Computed values

the reaction Rh(C2H4)2(acac)* → Rh(CH3C(O)CHC(CH2)O)(C2H4)2* + H* on Rh(211) precovered with 11.2 H per nm² (1.78 nm² cell, acac: acetylacetonate) was studied in harmonic transition-state theory on RPBE//rev-vdW-DF2 (remark: may be too fast, as any rise to the separated fragments isn't counted; the reactant is unbound in this method, so this means little), where its log10 of the forward rate constant in s⁻¹ (200 °C) equals 6.1, its log10 of the forward rate constant in s⁻¹ (300 °C) equals 7.2 and its log10 of the forward rate constant in s⁻¹ (400 °C) equals 8.0.